Calculated properties

Crystal, Space group, System, Method, Remark, Result
the aqueous oxidation of the Si-Si bond of SiH(OH)-SiH2 in the ring SiH(OH)(SiH2)5 (a cluster model of amorphous silicon) by peracetic acid, -, "3 further explicit waters, etchant at 1 mol/L, multistep oxidation", r2SCAN-D4/SMD//B3LYP-D4, this method missed its lab check, "complexation free energy at 25 °C (reactant complex minus separated reactants) 16.2 kJ mol⁻¹; G_rel of the intermediate (adduct, 25 °C, separated reactants as reference) 55.2 kJ mol⁻¹; Gibbs free energy of TS2 (Si–O bond formation, Si–Si and O–O bond cleavage) relative to the separated reactants at 25 °C 45.0 kJ mol⁻¹; Gibbs energy ΔG of the post-reactive complex relative to the reactants at infinite separation (25 °C) -488.3 kJ mol⁻¹"
"CH₂OH(a) → CH₂(a) + OH(a), RuAl(110), Al/Ru termination", -, -, rev-vdW-DF2, not checked against measurements, "energy change of the surface reaction, each species adsorbed on its own -1.05 eV"
bare (101̄0) face of beta-Si₃N₄, -, "C atom (bonded to 3 H, and to Si of the surface) of intact adsorbed GaMe3, surface concentration Γ = 0.76 nm⁻²", r2SCAN on r2SCAN+rVV10 geometries, "partly dissociated, with a bond stretched by over 18%; at best metastable, as a reacted form is lower; less sure, as electrons probably drifted into a level that the hole pulls down", "net Bader charge of the core-ionized carbon atom, core-hole charge included -1.41 e; Bader electrons gained by the adsorbate upon core-hole creation (overestimates the charge transfer) 0.31"
a-InGaO (In:Ga = 1:1), -, "Ga atom (with a share of the trapped electrons; neighbours O at 1.85 and 1.88 Å; H at 1.60 Å; nearest metal In at 2.57 Å; 1.27 Å from the defect) at an O vacancy with one H 2.4 Å away (charge -1; as H on metal; the missing O was bonded to 1 In and 2 Ga; the metals nearest to the vacant site are Ga at 1.3 Å, In at 1.9 Å, Ga at 2.2 Å, Ga at 3.6 Å and In at 3.6 Å)", r2SCAN, "not checked against measurements; a learned potential made the glass; metals trap two of the electrons, and in HSE06 such forms are almost never as stable as charge +1; without the cell's charged background, about 0.2 eV higher per unit of positive charge; with the core hole its sign may differ", "Ga 1s binding energy shift in the initial-state approximation, relative to the Ga mean in the pristine film -0.12 eV; initial-state Ga 1s core-level binding energy shift relative to the same atom in the defect-free structure -0.04 eV"
reaction Ir(Cp)* → Ir(cyclo[CCHCHCHCH])* + H* on Ir(100), -, -, rev-vdW-DF2, -, "C–H distance in the transition state, breaking bond 1.51 angstrom; magnitude of the imaginary frequency at the transition state in the rigid-slab approximation 829 cm⁻¹; Bader charge on the adsorbate in the transition state (net) -0.10 e; ZPE correction to the forward barrier -0.21 eV"
α-Al₂O₃, R3̄c, "Si_Al-C_O complex, charge +2, spin 1/2, about C1 symmetry, nucleus: Al with 6 O at 1.83 to 2.01 Å, 2.95 Å from the atom with the most spin", HSE06, the isotropic part lacks core polarization, ²⁷Al Fermi contact coupling A_iso 15.8 MHz; ²⁷Al dipolar hyperfine coupling b (A∥ = a_iso + 2b) 1.64 MHz
gaseous TaCl4(OSiH3), -, name: tetrachloro(siloxo)tantalum, binary-encounter-Bethe (BEB) theory on G0W0 levels//ωB97X-D3(BJ), not checked against measurements, peak electron-impact total ionization cross section (TICS) 23.5 Å²; electron energy E_max at peak ionization cross section 70 eV
"CO₂ adsorbed on bare θ-TaN(0001), ending in Ta", -, associative (non-dissociative) adsorption at 1.12 nm⁻², r2SCAN+rVV10, "this method missed its lab check; the surface is metastable, as it has a lower form; at best metastable, as a reacted form is lower in r2SCAN+rVV10", adsorbate binding energy Eb (more negative = stronger binding) -2.36 eV
TaSi2, P6222, "free-standing 0.78 nm thick (10-11) film, 20 atomic layers, both faces Si-terminated and cut 0.67 Å above the next Si layer, 300 K, current along [1-210], by projection on atomic spheres", r2SCAN, -, proportion of the total ballistic conductance G_bal in atomic plane 1 from the top (a plane of silicon) 3.1 %; proportion of the total ballistic conductance G_bal in atomic plane 2 from the top (a plane of silicon) 3.2 %; proportion of the total ballistic conductance G_bal in atomic plane 3 from the top (a plane of silicon) 6.1 %; proportion of the total ballistic conductance G_bal in atomic plane 4 from the top (a plane of silicon) 2.5 %; proportion of the total ballistic conductance G_bal in atomic plane 5 from the top (a plane of tantalum) 15.3 %; proportion of the total ballistic conductance G_bal in atomic plane 6 from the top (a plane of tantalum) 12.1 %
gaseous Si(nPr)F3, -, name: trifluoro(propyl)silane, binary-encounter-Bethe (BEB) theory on G0W0 levels//ωB97X-D3(BJ), not checked against measurements, electron energy E_max at peak ionization cross section 90 eV
clean W(110), -, "surface W atom (bonded to 10 W, and to O of the adsorbate; 0.1 Å above the adsorbate-free surface's top heavy atom; one of 2 alike) beside intact adsorbed butanal, surface concentration Γ = 0.88 nm⁻²", r2SCAN ΔSCF on r2SCAN+rVV10 geometries, "its lab check passed, but had no case like this", "W 4f7/2 core-level binding energy (CLBE, Fermi-level reference, aligned to one measured peak) 31.38 eV; W 4f7/2 BE shift from the substrate signal -0.01 eV; ΔBE_initial(W 4f7/2) vs. substrate peak 0.17 eV; final-state term of ΔEB(W 4f7/2) relative to the substrate peak -0.18 eV"
reduced-density amorphous InGaZnO₄ (ρ = 5.53 g cm⁻³), -, "Zn atom (with a share of the trapped electrons; neighbours O at 1.95, 2.23 and 2.27 Å; nearest metal Ga at 2.40 Å; 1.78 Å from the defect) at an O vacancy with one H 2.7 Å away (charge -1; as H on metal; the missing O was bonded to 1 Ga and 2 Zn; the metals nearest to the vacant site are Ga at 1.4 Å, Zn at 1.8 Å, Ga at 2.9 Å, Zn at 3.4 Å and Ga at 3.7 Å)", HSE06 on r2SCAN geometries, "such values missed their lab check; a learned potential made the glass; metals trap two of the electrons, and in HSE06 such forms are almost never as stable as charge +1", C_Q (e²qQ/h) of ⁶⁷Zn -38.6 MHz; ηQ 0.12
dissociation of adsorbed Al(CH₃)₂Cl into adsorbed Al(CH₃)₂ and Cl on CH₃-precovered Al/Ni-terminated NiAl(110) (7.5 CH₃/nm²), -, in-plane cell area 0.94 nm², RPBE//rev-vdW-DF2, "the layer has a lower arrangement that the search missed; the barrier may be far too high, as the path may not begin at the reactant's lowest pose; the layer rearranges into a higher form than its reference, and a lower one may exist; any barrier to entering the layer is left out", transition-state energy referenced to the vapor-phase reactant 1.92 eV
CoSi₂, Fm3̄m, "Ir randomly substituted for Co, 36% of Co sites, equivalent to 12.1 per 100 total lattice sites", r2SCAN on PBEsol geometries, "a cell changed shape, which a film might not allow", N(EF) 0.27 states/(eV atom)
"rearranged form of bare monoclinic HfO2(001), then modified (O replaced by 2 Br: 2.8 per nm²)", -, "recoil ejection of HfBr2 from the surface, kick along the outward normal to the group HfBr2 as a whole with ligands that it shared with its neighbours, which has 3 Hf-O and 2 Br-Hf bonds to the surface and whose Hf lies 2.47 Å below the highest atom, 1.06 nm² cell at 0 K, one trajectory after a recoil of 11.77 eV, the departing fragment being the kicked atoms with any ligands that hung on them, less any that have broken away", r2SCAN molecular dynamics, "may be off, as the trajectory didn't conserve energy well", "F_restore on the departing fragment, t = 20.04 fs 5.13 eV/Å; F_restore on the departing fragment, t = 44.04 fs 5.79 eV/Å; F_restore on the departing fragment, t = 71.04 fs 3.55 eV/Å; F_restore on the departing fragment, t = 104.04 fs 3.57 eV/Å; F_restore on the departing fragment, t = 146.04 fs 2.40 eV/Å; F_restore on the departing fragment, t = 203.04 fs 0.32 eV/Å"
abstraction Sn(CH₃)₄(g) + NH₂(g) → Sn(CH₂)(CH₃)₃(g) + NH₃(g), -, -, transition-state theory with Eckart tunneling on PW6B95-D3(BJ)//ωB97X-D3(BJ), -, decadic logarithm of the reaction rate constant in cm³ per molecule per second at 100 °C in the high-pressure limit -15.4; decadic logarithm of the reaction rate constant in cm³ per molecule per second at 200 °C in the high-pressure limit -14.9; decadic logarithm of the reaction rate constant in cm³ per molecule per second at 300 °C in the high-pressure limit -14.5; decadic logarithm of the reaction rate constant in cm³ per molecule per second at 400 °C in the high-pressure limit -14.2
amorphous Ga2O3, -, "Ga atom (neighbours O at 1.82, 1.85, 1.96 and 1.97 Å; nearest metal Ga at 3.14 Å; 3.32 Å from the defect) at an O vacancy (charge +2; the missing O was bonded to 3 Ga; nearest metals Ga at 1.6 Å, Ga at 2.5 Å, Ga at 2.7 Å, Ga at 3.2 Å and Ga at 3.3 Å)", r2SCAN ΔSCF, "not checked against measurements; a learned potential made the glass; without the cell's charged background, about 0.2 eV higher per unit of positive charge", Ga 2p XPS binding energy shift vs. the mean over Ga atoms in the defect-free film 0.61 eV
third TS in the Si-O bond-breaking reaction between H₂F₃⁻(aq) and the SiO₂ model cluster SiF₃-OSiH₃, -, "3 further explicit waters, etchant at 1 mol/L, associative path; at this point: Si-O breaks", ωB97M-V/SMD//B3LYP-D4, -, Wiberg bond index (WBI) for the Si-O bond to the departing group 0.04; IAO charge on the central Si atom 2.08 e; IAO-derived partial atomic charge on the O being displaced -0.89 e
AlN, -, "Li_Al-C_N complex, charge -2, spin 1/2, about C3v symmetry, nucleus: N with 3 Al at 1.82 to 1.83 Å and 1 Li at 1.99 Å, 3.33 Å from the atom with the most spin, mean of 3 alike", r2SCAN on HSE06 geometries, in a test radical the isotropic part was over 25% off the all-electron value, ¹⁴N Fermi contact hyperfine constant 3.64 MHz; ¹⁴N anisotropic hyperfine constant b (A∥ = a + 2b) 1.13 MHz
hexagonal La₂O₃, P3̄m1, "Oᵢ-Zr_La complex, charge +2, spin 1/2, about C1 symmetry, nucleus: Zr with 6 O at 2.05 to 2.33 Å, part of the defect, 2.33 Å from the atom with the most spin", DD-PBE0 on HSE06 geometries, the isotropic part is numerically unsure by about 3 MHz; the isotropic part lacks core polarization, ⁹¹Zr Fermi contact term A_iso 8.72 MHz
the aqueous cleavage of the Si-N bond of SiF3-NHSiF3 (a cluster model of silicon nitride) by HF, -, "3 further explicit waters, etchant at 1 mol/L, an alternative to the lowest path found, associative path", LC-ωPBE-D3(BJ)/SMD//B3LYP-D4, this method missed its lab check; ωB97M-V's Si-N barriers are far below those from measured etch rates, Gibbs free energy barrier at 25 °C (largest rise from the reactants or any preceding minimum) 32.2 kJ mol⁻¹
rutile GeO2, P42/mnm, "Hg on Ge's site, net spin 1 μB at charge +1 and 2 μB at charge 0", DD-r2SCAN, such values missed their lab check, photoluminescence linewidth at 0 K for recombination of a conduction-band electron with the defect in charge state +1 0.67 eV
Al(hfac)(CH3)2 adsorbed on Al/Cu-terminated θ-CuAl2(101), -, hfac: hexafluoroacetylacetonate, rev-vdW-DF2, "this method missed its lab check on binding energies; some starts fell apart, so it may be short-lived", "adsorption Gibbs free energy ΔG_ads(T, p) at T = 200 °C and p = 10 Pa, harmonic approximation -0.18 eV; adsorption Gibbs free energy ΔG_ads(T, p) at T = 300 °C and p = 10 Pa, harmonic approximation 0.15 eV; adsorption Gibbs free energy ΔG_ads(T, p) at T = 400 °C and p = 10 Pa, harmonic approximation 0.47 eV"
short-circuited TiN(111)/wz-AlN(0001)/TiN(111) heterostructure with each electrode terminated by its Ti plane, -, "8 cation planes thick, rock-salt TiN strained to fit the film, abrupt single-domain model, with 1 N added for each outermost cation at its top interface, polarized away from the top interface", TASK on r2SCAN+rVV10 geometries, the same calculation in HSE06 missed its lab check; an electrode reconstructed, electron barrier Φe at the interface with negative bound polarization charge 4.68 eV; electron Schottky barrier height with polarization pointing toward the interface 3.44 eV; Φp (P pointing away from the interface) 1.29 eV; p-type Schottky barrier with polarisation pointing towards the interface 2.53 eV